{"compound": "Ir₂Ni₄In₂BC", "space_group": "I4/mmm", "method": "SOGGA11", "volume [Å³ per atom]": 13.3}
{"compound": "LuInSe2", "space_group": "Amm2", "method": "SevenNet-0 (machine-learned potential)", "remark": "doubtful: it relaxed to a cell whose proportions differ from the given one's by over 8%", "volume [Å³ per atom]": 24.5}